{"formula": "Bi3SbTe4I4", "sg": "P3m1", "xc": "HSE06+D3(BJ)", "volume [Å³/atom]": 35.2}